DFT results

vdW-DF-cx predicts that cubic AlF<sub>3</sub> (remark: doubtful) has a harmonic average of the effective mass of holes over crystal directions of 2.262 m_e.